According to RPBE, the (100) surface of SiO2 (P21) (4.4 Å film) (remark: doubtful: it includes the strain energy of another functional's geometry) has a surface energy σ of 0.58 J/m2. In experiments on SiO2 (amorphous), the mean surface energy is 0.259 J/m² (296 K, heat of solution).

At the GGA-PBEsol level, a (10-10) slab of MoNbAs2 (molybdenum niobium arsenide) (P-3m1) (8.6 Å thin film) shows a surface energy σ of 1.64 J/m2.

At the GGA-PBE level, a (100) slab of ordered Al0.5Ga0.5As (P-4m2) (14.3 Å thin film) shows a surface energy σ of 0.64 J/m2.

According to LDA, the (110) surface of B2 MgSc (Pm-3m) (7.6 Å film) has a surface energy σ of 1.21 J/m2.